Q: What does DFT (PBEsol) give for the neutral Ga_i defect in monoclinic In3GaN4 (Cm) (32-site supercell, all Δμ = 0 relative to the elemental phases)?
A: The E_form is 4.21 eV.

Task: estimate the DFT (r2SCAN) result for the Pb_In defect (site 2 of 2) in rhombohedral Zn3In2Se6 (R3) (1-in-6 replacement).
Answer: lattice parameter along the a axis 7.027 angstrom, c lattice constant 20.09 angstrom, ⟨dNN⟩ (dopant site, 4-fold coordination) 2.787 angstrom and ΔV/V (per-atom volumes) 1.119 %

Q: What does DFT (r2SCAN) give for a neutral Zr vacancy (site 2 of 2) in ZrO2 (C2/m) (36-atom cell) (remark: doubtful: two programs disagree under PBEsol)?
A: The net spin magnetisation per cell is 4 μB and the largest local magnetic moment (spin contribution) is 0.806 μB.

Task: estimate the DFT (PBEsol) result for the neutral v_V defect in hexagonal CsVI3 (P63/mmc) (supercell of 30 atoms) (remark: not the ground state; doubtful).
Answer: calculated maximum bandgap in the neighbourhood of the Fermi energy 0.206 eV

Q: What does DFT (LDA) give for the (110) surface of MoIr3Al2 (P4/mmm) (10.2 Å film)?
A: The work function φ is 5.11 eV.

Q: What does PET-OMat-S (machine-learned potential) give for Pb4SSe2Te (R3m)?
A: The ΔEf is -0.51 eV per atom.

Q: What does DFT (r2SCAN) give for the (11-20) surface of CaAu3Zn3 (P63/m) (8.3 Å film)?
A: The work function φ is 4.08 eV.

Task: estimate the r2SCAN+D4+SOC result for trigonal CsRbCd2P2 (P-3m1).
Answer: ΔEf -0.44 eV per atom